Computed values

Formula  Space group  Case  Method  Remark  Result  experimental value
NbGeSb  P4/nmm  (1 0 0)-oriented surface, 3.7 Å thin film  DFT-PBE  -  theoretical bandgap 0.00 eV  -
BaSb₂O₆  P3̄1m  (112̄0)-oriented surface, 10.8 Å thin film  PBE0@PBE  -  theoretical bandgap 4.63 eV  -
ordered Ge₀.₅Si₀.₅CrTe₃  R3  -  PBE+D3(BJ)  -  E_f -0.18 eV atom⁻¹  -
MoSSe  P-3m1  sheet, 2 layers  optB88-vdW  -  theoretical minimum direct band gap 1.484 eV  -
WTiSi₂  P6̄m2  (0 1 0)-oriented surface, 7.4 Å thin film  DFT-r2SCAN  doubtful: it includes the strain energy of another functional's geometry  surface energy γ 2.14 J m-2  -
HfZr₂N₃  Immm  (0 1 0)-oriented surface, 4.5 Å thin film  DFT-PBEsol  -  density of states within about 0.2 eV of the Fermi energy 0.392 states/eV per atom  -
S-MgCuAl₂  -  neutral Al self-interstitial, 32 atoms/cell  DFT-PBE  -  density of states within about 0.4 eV of the Fermi energy 0.266 states/eV per atom  -
TiTa3Nb2N6  Pm  neutral Nb vacancy (site 1 of 2), 24-atom cell, from the pure elements  DFT-PBE  doubtful: it includes the strain energy of another functional's geometry  energy of formation 2.22 eV  -
CuPt-ordered Ga₀.₅Al₀.₅As  R3m  (112̄0)-oriented surface, 8.0 Å thin film  HSE06@PBE  -  theoretical bandgap 1.67 eV  -
NbSi₂C₃  P3m1  -  MACE-MPA-0 (machine-learned potential)  -  V/N 11.9 A^3/atom  -
FeCoNi₂  Pmmm  -  MACE-MPA-0 (machine-learned potential)  -  lowest optical phonon frequency at Γ (imaginary shown as negative) 138.4 cm⁻¹  -
vacancy-ordered double perovskite Rb₂SnBr₆  Fm3̄m  (1 1 1)-oriented surface, 19.1 Å thin film  DFT-r2SCAN  -  ionization energy 6.71 eV  -
cubic AlN  F4̄3m  (1 1 0)-oriented surface, 7.8 Å thin film  DFT (LDA)  -  E_vac − E_CBM 3.47 eV  AlN (P63mc): electron affinity = 1.9 eV
SiO₂  P6₃22  neutral vacancy on the O sublattice (site 2 of 2), 36 atoms/cell  HSE06@PBE  -  theoretical largest energy gap near the Fermi level 6.751 eV; theoretical electronic gap between occupied and empty levels 6.751 eV  undoped SiO2 (quartz, P3121): band gap = 9.0 eV (approximate)
TlGaSeTe  P3̄m1  atomically thin sheet, layer count 2  r2SCAN+rVV10  -  vacuum work function 4.63 eV  -
ordered GaAs₀.₂₅P₀.₂₅Sb₀.₅  Pm  -  DFT-PBE  -  GH 34.46 GPa; polycrystalline Young's modulus (Hill) 85.24 GPa; maximum phonon frequency at Γ (simulation cell) 325.4 cm⁻¹; mixing energy relative to Ga₂AsSb and Ga₂PSb in the Pmc21 structure 2.457 meV/atom; polycrystalline Poisson's ratio ν (Hill average) 0.237; calculated Vickers hardness (empirical relation) 5.203 GPa  -
ordered InP₀.₅As₀.₅  I4̄2d  (1 1 0)-oriented surface, 12.9 Å thin film  DFT-PBE  -  theoretical minimum direct band gap 0.731 eV  -
SrCaPCl  P4/mmm  (110) surface, 9.1 Å film  DFT-HSE06  -  theoretical minimum direct band gap 1.645 eV  -
Li3N  P6/mmm  neutral Li interstitial, 32-atom cell, Li-rich  PBE+D3(BJ)  doubtful: it includes the strain energy of another functional's geometry  energy of formation 0.61 eV  -
AcN  P6₃mc  C substituting for N, 1 of 24 replaced  DFT-r2SCAN  -  density of states within about 0.4 eV of the Fermi energy 0.191 states/eV per atom  -
RhIrO4  Cmmm  (100) surface, 6.4 Å film  DFT-PBE  -  vacuum work function 6.30 eV  -
beta-NaS  P6₃/mmc  (112̄0)-oriented surface, 6.7 Å thin film  PET-MAD-S 1.6+D3(BJ) (machine-learned potential)  -  surface energy γ 0.63 J m-2  -
TiSnO4  I-4m2  (100) surface, 7.6 Å film  DFT-PBE  -  theoretical bandgap 2.91 eV  -
ε-InSe  -  neutral In antisite on the Se site (site 1 of 2), biaxially strained by -2% in the (0001) plane, supercell of 32 atoms, indium-rich  PET-OMat-S+D3(BJ) (machine-learned potential)  -  energy of formation 1.45 eV  -
ordered Hf₀.₅Ti₀.₅O₂  P2₁2₁2  Ga substituting for Ti, 1 of 4 replaced  LDA+U  -  net spin magnetisation per cell 0.973 μB; largest atomic spin magnetic moment 0.170 μB  -
Mg3ZnO4  Pm-3m  neutral O vacancy (next to 4 Mg and 2 Zn), 32-atom cell, from the pure elements  DFT-PBEsol  -  energy of formation 5.59 eV  -
rock-salt TiC  Fm-3m  (110) surface, 4.6 Å film  DFT (LDA)  -  vacuum work function 4.37 eV  work function = 3.7 eV ((110) face)
Ga₂AlN₃  P3m1  Hg substituting for Ga (site 2 of 2), 1 of 8 replaced  DFT-PBEsol  doubtful  net spin magnetisation per cell 0.281 μB; largest atomic spin magnetic moment 0.064 μB  -
α-alane (AlH₃)  -  (112̄0)-oriented surface, 9.0 Å thin film  AM05  -  E_vac − E_CBM 4.64 eV  -
Ga2Al3As5  Cm  Zn substituting for Ga (site 2 of 2), 1 in 6  DFT-PBEsol  doubtful  substitutional energy 0.79 eV  -
gray antimony (Sb)  -  neutral C in an interstitial position, 32 atoms/cell  DFT-PBEsol  -  density of states within about 0.4 eV of the Fermi energy 0.345 states/eV per atom  -
TiAlO₃  R3̄  -  optB88-vdW  -  density of states within about 0.4 eV of the Fermi energy 0.339 states/eV per atom; spin polarisation in the vicinity of the Fermi level 81.80 %; largest atomic spin magnetic moment 0.867 μB  -